DFT results

GGA-PBEsol predicts that a neutral Si vacancy defect (Vac<sub>Si</sub>) in SnSi<sub>2</sub>Ge<sub>3</sub> (I-4m2, tetragonal) (30 atoms per supercell) has a mean outward shift of the defect site's first shell of neighbours of -0.430 Å and a largest shift of a host atom of 0.606 Å.

GGA-PBEsol gives a neutral Si vacancy defect (Vac<sub>Si</sub>) (site 7 of 8) in NbTi<sub>2</sub>HfSi<sub>8</sub> (Pm, monoclinic) (24 atoms per supercell) a density of states within about 0.4 eV of the Fermi level of 0.318 states/eV per atom.